Crystal & Space group & System & Functional & Remark & Result \\
\hline
ZrSiNbN3 & P3m1 & - & r2SCAN & - & lowest optical phonon frequency at Γ (imaginary shown as negative) 146.9 1/cm \\
SnSTe & P63mc & -1% uniaxial strain along [1-100] & rVV10 & - & lowest optical phonon frequency at Γ (imaginary shown as negative) 23.86 1/cm \\
rhombohedral Al3InNSb3 & R3m, rhombohedral & - & r2SCAN & - & lowest optical phonon frequency at Γ (imaginary shown as negative) 53.08 1/cm \\
orthorhombic AgAsCu2Se4 & Pmn2_1, orthorhombic & - & r2SCAN & - & lowest optical phonon frequency at Γ (imaginary shown as negative) 32.37 1/cm \\
AlVO4 & P2/c & - & PBEsol & - & lowest optical phonon frequency at Γ (imaginary shown as negative) 128.9 1/cm; direction-averaged optical dielectric constant 6.958; static refractive index n(0) averaged over directions 2.638 \\
Ag2Pb2Se3 & C2/m & - & PET-OMat-S (machine-learned potential) & - & lowest optical phonon frequency at Γ (imaginary shown as negative) 23.51 1/cm \\
rhombohedral MgO6SnY2 & R-3, rhombohedral & - & r2SCAN+D3(BJ) & - & lowest optical phonon frequency at Γ (imaginary shown as negative) 133.0 1/cm; direction-averaged optical dielectric constant 3.841; static refractive index n(0) averaged over directions 1.960; n_e − n_o -0.036 \\
Mg3SnO & Pm-3m & - & PBEsol & - & lowest optical phonon frequency at Γ (imaginary shown as negative) 156.1 1/cm \\
trigonal Fe5O3Zr & P31m, trigonal & - & PBEsol & - & lowest optical phonon frequency at Γ (imaginary shown as negative) -106.3 1/cm \\
hexagonal RbSe2Ta & P-6m2, hexagonal & - & PET-OMat-S+D3(BJ) (machine-learned potential) & - & lowest optical phonon frequency at Γ (imaginary shown as negative) 77.10 1/cm; isotropic average of the lattice thermal conductivity tensor at 300 K 5.723 W/m-K; κ_L perpendicular to c at 300 K 6.649 W/m-K; lattice thermal conductivity parallel to c (300 K) 3.873 W/m-K; κ_l,avg (300 K, no isotope scattering) 5.857 W/m-K \\
Mn2GeS4 & I-42m & on the lattice of Mn2GeSe4 & SevenNet-l3i5 (machine-learned potential) & doubtful: it relaxed to a cell whose proportions differ from the given one's by over 8% & lowest optical phonon frequency at Γ (imaginary shown as negative) 91.91 1/cm \\
VTa3Nb2C3 & P3m1 & - & PET-OMat-S (machine-learned potential) & - & lowest optical phonon frequency at Γ (imaginary shown as negative) 44.39 1/cm \\